Computed values

thermal ALD of Ru on Ru(0001) from Ru(C6H6)(tmm), then O2, then NH3, doses: 10 Pa for 2 s then 100 Pa for 10 s then 100 Pa for 10 s, with 5 s purges, tmm: trimethylenemethane / a mean-field microkinetic model on r2SCAN+rVV10//rev-vdW-DF2 (worse than guessing on published processes) (remark: this model missed its lab check; the model has no sink for the precursor's carbon, so any that stays limits growth) / minimum ALD-window substrate temperature (50–400 °C scanned) 350 °C